W (space group Im-3m), randomly distributed substitutional Ti on W sites, 12.0 defects per 100 lattice sites / r2SCAN on PBEsol geometries / approximate W share of the projected DOS at the Fermi level 83 % / approximate Ti share of the projected DOS at the Fermi level 17 %
hydroxylated α-cristobalite SiO2(101) with 4.9 single silanols per nm², reaction O-Mn(C5H5)* + N2H4 → O-Mn(NHNH2)* + CpH (co-reactant's ligand exchange; following O-H* + MnCp2 → O-Mn(C5H5)* + CpH; the grafted Mn is bonded to one O and one OH of the surface), surface supercell of 1.63 nm² / r2SCAN+rVV10 (remark: this method missed its lab check on barriers; the reference surface isn't in its lowest form) / activation energy with respect to the adsorbed reactant 1.04 eV / saddle-point energy relative to the separated reactants -0.04 eV
gas-phase abstraction MoCp2Cl2 + CH3 → MoCp2Cl + CH3Cl / ωB97M-V//ωB97X-D3(BJ) (remark: this method missed its lab check on activation energies) / enthalpic barrier at 298 K from infinitely separated reactants along the doublet reaction path 50.4 kJ mol⁻¹
bare Cu(111) surface, reaction CCTBA → CO* + C11H10Co2O5* (dissociative adsorption), surface supercell of 0.88 nm² / r2SCAN+rVV10 (remark: this method missed its lab check on barriers) / activation energy with respect to the adsorbed reactant 0.22 eV / saddle-point energy relative to the separated reactants -1.17 eV / reverse activation barrier E_a(rev) 1.33 eV / effective energy barrier (largest climb from any state to any later state on the path) 0.22 eV
gas-phase dissociative electron attachment e⁻ + CrO2(OH)(OiPr) → CrO2(OH)⁻ + OiPr / B2GP-PLYP-D3(BJ)//ωB97X-D3(BJ) (remark: not checked against measurements; the double hybrid and the other functionals disagree) / thermochemical threshold at 0 K 2.20 eV
AlCl on the θ-CuAl2(101) surface terminated by Al and Cu / r2SCAN+rVV10//rev-vdW-DF2 (remark: the same calculation in rev-vdW-DF2 missed its lab check on binding energies) / Gibbs free energy change on adsorption (harmonic) at 200 °C and 10 Pa -1.24 eV / Gibbs free energy change on adsorption (harmonic) at 300 °C and 10 Pa -1.01 eV / Gibbs free energy change on adsorption (harmonic) at 400 °C and 10 Pa -0.78 eV
amorphous In-Ga-Zn oxide (In:Ga:Zn = 3:2:1), Ga atom (bonded to 4 O; 3.27 Å from the defect) at an O vacancy holding one H (charge +1; as H on metal; the missing O was bonded to 2 In, 1 Ga and 1 Zn; nearest metals Ga at 1.8 Å, Zn at 2.1 Å, In at 2.2 Å, In at 2.5 Å and In at 3.4 Å) / r²SCAN (remark: such values missed their lab check; a learned potential made the glass) / quadrupole interaction constant C_Q of the ⁷¹Ga nucleus 11.2 MHz / η_Q 0.20
MoF5* → MoF4* + F* step on Si-terminated Mo3Si(110) at a CH3 precoverage of 5.9 nm⁻², A = 1.35 nm² / r2SCAN+rVV10//rev-vdW-DF2 (remark: the same calculation in rev-vdW-DF2 missed its lab check on clean surfaces' barriers; the surface itself rearranges; the layer rearranges into a higher form than its reference, and a lower one may exist; further bonds break past the saddle) / E_TS relative to the gas-phase reactant -1.97 eV / E_TS(covered) − E_TS(clean), both relative to the gas phase 0.92 eV
diffusion of O along the (20-21)[1-210] symmetric tilt GB in hcp Ru / GGA-PBEsol (remark: the same calculation in r2SCAN missed its lab check) / barrier to interstitial diffusion of O along [1-210] 1.00 eV / barrier to interstitial diffusion of O along [10-1-4] 2.27 eV
N on O's site with added F near the interface of amorphous Al2O3 on amorphous InGaZnO4, 6.5 Å into the amorphous InGaZnO4 from interface 1 / HISS (remark: one site in one model; the glass itself may hold the carrier; includes a wider rearrangement of the stack; the same calculation in HSE06 missed its lab check) / (+2/+1) charge transition level above the VBM of amorphous InGaZnO4 2.89 eV
amorphous In-Ga-Zn-O (In:Ga:Zn = 1:1:2), O atom (bonded to 1 Ga and 3 Zn; to 2 Ga and 1 Zn without the defect; 2.22 Å from the defect) at an O vacancy with one H 3.7 Å away (charge -1; as H on metal; the missing O was bonded to 2 Ga and 1 Zn; the metals nearest to the vacant site are Zn at 1.4 Å, In at 1.9 Å, Zn at 2.3 Å, Ga at 3.0 Å and Zn at 3.3 Å) / LAK on r2SCAN geometries (remark: such values missed their lab check; a learned potential made the glass; metals trap two of the electrons, and in HSE06 such forms are almost never as stable as charge +1) / ¹⁷O quadrupole coupling C_Q (eQV_zz/h) 2.91 MHz
atomic nitrogen adsorbed on the Si-terminated (112) surface of tetragonal WSi2 with 14.5 preadsorbed silicon atoms per nm², A = 1.24 nm² / rev-vdW-DF2 (remark: this method missed its lab check on clean surfaces; the search may have missed a lower arrangement of the layer) / ΔE_f [NH3(g)/H2(g) reference] -0.88 eV / adsorption energy penalty vs. the clean surface (positive = weaker binding) -0.75 eV
reaction intermediate for the protolytic cleavage W(NH2)3Cl3 + NH3 → W(NH2)4Cl2 + HCl (gas phase), spin multiplicity 1, reacting bonds limited to the existing H-N and the new W-N / ωB97M-V//ωB97X-D3(BJ) (remark: not checked against measurements) / enthalpy minus the summed enthalpies of the isolated reactants, all at 298 K -30.5 kJ mol⁻¹
Gd-doped antipolar orthorhombic Pbca HfO2 with 6.25% Gd on the cation sites and 1.56% charge-compensating O vacancies on the O sites, film constrained in plane to the (111) net of the polar phase, biaxially strained by -3%, own lowest-energy orientation, alloy modeled by one Hf30Gd2O63 SQS / LDA (remark: not checked against measurements) / relative energy with respect to the ferroelectric Pca2_1 film -11.7 meV per formula unit
Ta2N (space group P-31m), Ca substituting for Ta, element-rich limits at μ_i = μ_i(pure element) or where a vacancy formation energy reaches zero, other compounds neglected / PBEsol on r2SCAN geometries (remark: not checked against measurements) / solution energy of Ca under Ta-rich conditions, relative to bulk Ca 1.47 eV / solution energy of Ca under N-rich conditions, relative to bulk Ca -0.11 eV
a-In-Ga-O (cation ratio In:Ga = 1:5), O atom (bonded to 1 In and 2 Ga; 3.83 Å from the defect) at interstitial H (charge +1; as a hydroxyl; nearest metals Ga at 2.3 Å, Ga at 2.5 Å, Ga at 2.6 Å, Ga at 3.0 Å and Ga at 3.2 Å) / r²SCAN (remark: such values missed their lab check; a learned potential made the glass) / ¹⁷O quadrupole coupling C_Q (eQV_zz/h) 5.10 MHz / η_Q 0.69